Computed values

DFT (PBEsol) run on Co3Ni4 (I4/mmm), Ag substituting for Ni (site 2 of 2), 25% Ag finished: mean density of states in a window of roughly ±0.4 eV centred on EF = 1.121 states/eV per atom, spin polarization near the Fermi level = -65.64 %, M_tot per cell = 6.794 μ_B, maximum local spin moment = 1.730 μ_B
DFT (LDA) run on Ca5Mg4Al (P4/mmm) finished: mean density of states in a window of roughly ±0.4 eV centred on EF = 0.775 states/eV per atom
LAK run on Ca3 Ge4 Mg4 (C2/m, No. 12), Sb replacing Ge (6-fold site), 1 out of 12 finished: mean density of states in a window of roughly ±0.4 eV centred on EF = 0.157 states/eV per atom
optB88-vdW run on Heusler ScPd2In (Fm-3m, No. 225), Au replacing Pd, 1 out of 16 finished: mean density of states in a window of roughly ±0.4 eV centred on EF = 0.533 states/eV per atom
r2SCAN+SOC run on Mn5Si3-type Zr5Si3, Mo replacing Zr (8-fold site), 1 out of 20 finished: mean density of states in a window of roughly ±0.4 eV centred on EF = 0.502 states/eV per atom
DFT (r2SCAN) run on Ni1 Ti2 Zn5 (I4/mmm, No. 139), neutral Ti on the Zn site (next to 4 Ni and 8 Zn), cell size N_atoms = 32 finished: mean density of states in a window of roughly ±0.4 eV centred on EF = 0.624 states/eV per atom
hybrid DFT (HSE06) run on ordered CuIn1.5Ga0.5 (P-4m2, No. 115), neutral vacant In site (site 2 of 3), cell size N_atoms = 24 finished: mean density of states in a window of roughly ±0.4 eV centred on EF = 0.319 states/eV per atom
SG4 run on TaCuGe2 (P4/nmm), neutral Ge-on-Cu antisite, 32-atom cell finished: mean density of states in a window of roughly ±0.4 eV centred on EF = 0.357 states/eV per atom
DFT (r2SCAN) run on Ag4BiSb (F-43m), neutral N interstitial, 24-atom cell finished: mean density of states in a window of roughly ±0.4 eV centred on EF = 0.332 states/eV per atom
OFR2 run on La2AgBi (P4/mmm), neutral La interstitial, 32-atom cell finished: mean density of states in a window of roughly ±0.4 eV centred on EF = 0.921 states/eV per atom
hybrid DFT (HSE06) run on C5 Mo1 Ti4 (R-3m, No. 166) finished: mean density of states in a window of roughly ±0.4 eV centred on EF = 0.185 states/eV per atom
SOGGA run on Al2 Co1 La1 Mg1 (P4/mmm, No. 123), neutral vacant Al site, cell size N_atoms = 30 finished: mean density of states in a window of roughly ±0.4 eV centred on EF = 0.542 states/eV per atom
DFT (LDA) run on N1 Ta1 Ti1 (P3m1, No. 156), Zr replacing Ti, 25% Zr doping finished: mean density of states in a window of roughly ±0.4 eV centred on EF = 0.363 states/eV per atom
DFT (r2SCAN) run on C5 Mo1 Ta2 Zr2 (C2/m, No. 12) finished: mean density of states in a window of roughly ±0.4 eV centred on EF = 0.275 states/eV per atom
HSE06+D3(BJ) run on NbWS3Se (P21/m) finished: mean density of states in a window of roughly ±0.4 eV centred on EF = 0.298 states/eV per atom
r2SCAN+SOC run on NiAg11Sn4 (Pmm2), In substituting for Sn (site 1 of 4), 1 in 8 finished: mean density of states in a window of roughly ±0.4 eV centred on EF = 0.317 states/eV per atom
revTPSS run on ordered Nb3Se0.5S0.5 (Pm-3, No. 200) finished: mean density of states in a window of roughly ±0.4 eV centred on EF = 0.557 states/eV per atom
OFR2 run on La1 Mg4 Sr3 (P4/mmm, No. 123) finished: mean density of states in a window of roughly ±0.4 eV centred on EF = 0.975 states/eV per atom
DFT (LDA) run on Ge2 Ir1 Ni6 Ru1 Si6 (R3, No. 146) finished: mean density of states in a window of roughly ±0.4 eV centred on EF = 0.343 states/eV per atom
DFT (PBEsol) run on WC-type WN finished: mean density of states in a window of roughly ±0.4 eV centred on EF = 0.509 states/eV per atom
r2SCAN+D3(BJ) run on S2 Se2 V1 W1 (Pm, No. 6), neutral vanadium on the W site (site 2 of 2), cell size N_atoms = 24 finished: mean density of states in a window of roughly ±0.4 eV centred on EF = 0.278 states/eV per atom, spin polarization near the Fermi level = -28.83 %, M_tot per cell = 4.373 μ_B, maximum local spin moment = 0.994 μ_B
r2SCAN+SOC run on Nb2 Ru1 Ta2 (I4/mmm, No. 139), Ti replacing Ta, 1 out of 10 finished: mean density of states in a window of roughly ±0.4 eV centred on EF = 0.643 states/eV per atom
hybrid DFT (HSE06) run on Al4 Cu3 La2 Pt1 (C222, No. 21) finished: mean density of states in a window of roughly ±0.4 eV centred on EF = 0.534 states/eV per atom
hybrid DFT (HSE06) run on Cr4 Mo5 (I4/mmm, No. 139), W replacing Mo (14-fold site), 6.67% W doping finished: mean density of states in a window of roughly ±0.4 eV centred on EF = 0.461 states/eV per atom